Computed values

crystal	symmetry	method	result
SnNiZnO4	Imma, #74	r2SCAN+U	elastic constant (C11) 239 GPa; elastic constant (C12) 100 GPa; elastic constant (C13) 133 GPa; elastic constant (C22) 324 GPa; elastic constant (C23) 135 GPa; elastic constant (C33) 229 GPa
Cr2Ti2C3	C2/m, #12	DFT-r2SCAN	elastic constant (C11) 357 GPa; elastic constant (C12) 109 GPa; elastic constant (C13) 136 GPa; elastic constant (C22) 421 GPa; elastic constant (C23) 59.0 GPa; elastic constant (C33) 391 GPa
FeOTe	Pmma, #51	r2SCAN+rVV10	elastic constant (C44) 37.2 GPa; elastic constant (C55) 116 GPa; elastic constant (C66) 29.6 GPa
Pt2Sr6N	P21/c, #14	DFT-r2SCAN	elastic constant (C44) 22.5 GPa; elastic constant (C55) 13.8 GPa; elastic constant (C66) 18.7 GPa; elastic constant (C15) -1.8 GPa; elastic constant (C25) 0.4 GPa; elastic constant (C35) 0.8 GPa
CrV3P6O24	R3, #146	r2SCAN+U	elastic constant (C11) 140 GPa; elastic constant (C12) 10.4 GPa; elastic constant (C13) 45.4 GPa; elastic constant (C33) 90.7 GPa; elastic constant (C44) 46.9 GPa; elastic constant (C14) -6.5 GPa
YNiGa	P63/mmc	DFT-r2SCAN	elastic constant (C11) 155 GPa; elastic constant (C12) 104 GPa; elastic constant (C13) 75.4 GPa; elastic constant (C33) 89.9 GPa; elastic constant (C44) 46.4 GPa
FeGeF6	P-1	r2SCAN+U	elastic constant (C24) 26.8 GPa; elastic constant (C25) -2.7 GPa; elastic constant (C26) -9.9 GPa; elastic constant (C34) -2.2 GPa; elastic constant (C35) 2.4 GPa; elastic constant (C36) -3.0 GPa
CuNi2Zr2	Immm, #71	DFT-r2SCAN	elastic constant (C11) 215 GPa; elastic constant (C12) 133 GPa; elastic constant (C13) 124 GPa; elastic constant (C22) 227 GPa; elastic constant (C23) 102 GPa; elastic constant (C33) 228 GPa
Ni2BiBP2O10	P21/m, #11	r2SCAN+U	elastic constant (C46) 24.7 GPa
Cu3Hf	Pmmn, #59	DFT-r2SCAN	elastic constant (C44) 50.5 GPa; elastic constant (C55) 26.6 GPa; elastic constant (C66) 46.0 GPa
(NH4)2C8O4F4	C2/m	r2SCAN+rVV10	elastic constant (C11) 67.2 GPa; elastic constant (C12) 34.4 GPa; elastic constant (C13) 21.3 GPa; elastic constant (C22) 118 GPa; elastic constant (C23) 13.5 GPa; elastic constant (C33) 27.2 GPa
La8YMg2	C2/m	DFT-r2SCAN	elastic constant (C46) 6.9 GPa
bismuth diselenide	C2/m, #12	r2SCAN+rVV10	elastic constant (C46) -6.1 GPa
Pt2CuZn8	Immm	DFT-r2SCAN	elastic constant (C11) 191 GPa; elastic constant (C12) 101 GPa; elastic constant (C13) 134 GPa; elastic constant (C22) 115 GPa; elastic constant (C23) 106 GPa; elastic constant (C33) 147 GPa
CaLiI3	P21/m, #11	r2SCAN+rVV10	elastic constant (C11) 17.4 GPa; elastic constant (C12) 8.2 GPa; elastic constant (C13) 7.7 GPa; elastic constant (C22) 28.3 GPa; elastic constant (C23) 9.7 GPa; elastic constant (C33) 25.7 GPa
Al2AuLa8	C2/m, #12	DFT-r2SCAN	elastic constant (C11) 47.6 GPa; elastic constant (C12) 28.6 GPa; elastic constant (C13) 24.4 GPa; elastic constant (C22) 69.2 GPa; elastic constant (C23) 36.0 GPa; elastic constant (C33) 57.3 GPa
sodium orthoantimonate	P2/c, #13	DFT-r2SCAN	elastic constant (C44) 57.2 GPa; elastic constant (C55) 58.0 GPa; elastic constant (C66) 38.7 GPa; elastic constant (C15) 11.6 GPa; elastic constant (C25) -13.8 GPa; elastic constant (C35) -9.7 GPa
strontium scandate	Cmcm, #63	DFT-r2SCAN	elastic constant (C44) 101 GPa; elastic constant (C55) 70.2 GPa; elastic constant (C66) 81.2 GPa
BiCaO3	P21/c, #14	DFT-r2SCAN	elastic constant (C46) -2.7 GPa
Nb3Mg5N8	R-3m, #166	DFT-r2SCAN	elastic constant (C11) 452 GPa; elastic constant (C12) 111 GPa; elastic constant (C13) 80.7 GPa; elastic constant (C33) 412 GPa; elastic constant (C44) 125 GPa; elastic constant (C14) 20.1 GPa
AgNiLaSi2	P4/nmm, #129	DFT-r2SCAN	elastic constant (C11) 204 GPa; elastic constant (C12) 57.0 GPa; elastic constant (C13) 81.6 GPa; elastic constant (C33) 185 GPa; elastic constant (C44) 82.6 GPa; elastic constant (C66) 54.8 GPa
La2PN	P2/c, #13	DFT-r2SCAN	elastic constant (C11) 98.3 GPa; elastic constant (C12) 21.3 GPa; elastic constant (C13) 26.3 GPa; elastic constant (C22) 105 GPa; elastic constant (C23) 26.8 GPa; elastic constant (C33) 155 GPa
HfSnS4	C2/m	r2SCAN+rVV10	elastic constant (C44) 35.0 GPa; elastic constant (C55) 23.8 GPa; elastic constant (C66) 17.9 GPa; elastic constant (C15) -6.4 GPa; elastic constant (C25) -10.2 GPa; elastic constant (C35) -29.7 GPa
Fe5Ga	C2/m	DFT-r2SCAN	elastic constant (C11) 336 GPa; elastic constant (C12) 53.0 GPa; elastic constant (C13) 108 GPa; elastic constant (C22) 315 GPa; elastic constant (C23) 120 GPa; elastic constant (C33) 254 GPa
Sn3Tb5Li	P63/mcm, #193	DFT-r2SCAN	elastic constant (C11) 111 GPa; elastic constant (C12) 49.8 GPa; elastic constant (C13) 31.7 GPa; elastic constant (C33) 108 GPa; elastic constant (C44) 35.7 GPa
CrV12	R-3m, #166	DFT-r2SCAN	elastic constant (C11) 246 GPa; elastic constant (C12) 114 GPa; elastic constant (C13) 119 GPa; elastic constant (C33) 226 GPa; elastic constant (C44) 43.0 GPa; elastic constant (C14) -1.6 GPa
LiErGe	P-62m	DFT-r2SCAN	elastic constant (C11) 120 GPa; elastic constant (C12) 27.6 GPa; elastic constant (C13) 39.6 GPa; elastic constant (C33) 151 GPa; elastic constant (C44) 68.9 GPa
ordered YIn0.75Ga0.25	Pmm2, #25	DFT-r2SCAN	elastic constant (C44) 32.1 GPa; elastic constant (C55) 35.0 GPa; elastic constant (C66) 65.6 GPa
CrLi2F6	P21/c, #14	r2SCAN+U	elastic constant (C11) 90.6 GPa; elastic constant (C12) 52.3 GPa; elastic constant (C13) 29.8 GPa; elastic constant (C22) 90.8 GPa; elastic constant (C23) 29.7 GPa; elastic constant (C33) 111 GPa
Zn4Ag	Immm, #71	DFT-r2SCAN	elastic constant (C44) 64.1 GPa; elastic constant (C55) 32.1 GPa; elastic constant (C66) 23.6 GPa
Al3Pd2Ba2	C2/m, #12	DFT-r2SCAN	elastic constant (C46) 5.3 GPa
MnYGeO5	P-1, #2	r2SCAN+U	elastic constant (C45) 12.0 GPa; elastic constant (C46) 6.7 GPa; elastic constant (C56) -12.3 GPa